Calculated properties

tetragonal PbTiO$_3$ (P4mm, no. 99), N-on-O substitution (N$_{O}$) (1-fold site), 16.7% N doping, +0.5% biaxial strain in the (001) plane; GGA-PBE (remark: doubtful: the moment doesn't fit the electron count, so bands are partly filled on this k-mesh); total magnetization of the cell: 0.600 Bohr magnetons; largest on-site spin moment: 0.320 Bohr magnetons
BAlP2 (R3m), (11-20) surface, 8.8 Å film; GGA-PBE; ionization energy: 5.07 eV
ordered AlSe$_{0.75}$S$_{0.25}$ (P3m1, no. 156), Sn-on-Al substitution (Sn$_{Al}$) (site 3 of 4), 1 out of 16; r2SCAN+D3(BJ); computed widest gap in the density of states around E$_F$: 1.323 eV; computed ε(lowest unoccupied) − ε(highest occupied): 0.000 eV
Mo1 O6 Re1 (P4mm, no. 99); RPBE; density of electronic states g(E) within roughly 0.4 eV on either side of the Fermi level: 0.163 states/eV per atom